* an O vacancy with added H near the interface of amorphous HfO2 on amorphous Al2O3, 5.0 Å into the amorphous Al2O3 from interface 1: HSE06 (remark: one site in one model; includes a wider rearrangement of the stack; an unsure charge correction; not checked against measurements) binding energy (positive if bound) relative to a free H atom (charge +1 before and after) 3.46 eV